Calculated properties

Formula, Case, Functional, Remark, "Zn 2p3/2 BE (vs. E_vac of the adsorbate-free surface, one-point calibration to experiment) [eV]"
fluorinated wurtzite-phase ZnO(10-10) carrying 11.9 F/nm², "surface Zn atom (bonded to 2 F and O, and to Cl of the adsorbate; 1.3 Å below the adsorbate-free surface's top heavy atom) beside reacted HCl (split into Cl (on Zn) and H (on O)), 0.75 nm⁻² coverage", PBEsol ΔSCF on r²SCAN+rVV10 geometries, "its lab check passed, but had no case like this; the surface is metastable, as it has a lower form; its calibration, in a metal, may not carry over; other products may be lower", 1028.59